Computed values

Q: What does r²SCAN+rVV10 give for Al2Ge2Te5 (P-3m1)?
A: The average volume per atom is 30.1 Å3/atom.